Computed values

When Ag solute atom at the Σ3 (111) symmetric tilt grain boundary about [1-10] in fcc Rh (solute on the Rh site 2.2 Å away from the interface plane, boundary area of 0.75 nm² per solute atom) is calculated with r2SCAN (remark: this method missed its lab check), the segregation energy ΔE_seg from a bulk Rh substitutional site (negative if bound) is -0.05 eV.
When W at the coincidence interface of Rh(111) with two sheets of graphene (substituting on the most compressed Rh site, one solute atom per 0.81 nm², matched at 13:16 surface cells, rotated by 13.9°, graphene strained by -1.6% and -1.6%) is calculated with r2SCAN+rVV10 (remark: not checked against measurements; an idealized interface, with no sites tried inside the graphene), the segregation energy ΔE_seg from a bulk Rh substitutional site (negative if bound) is -0.40 eV.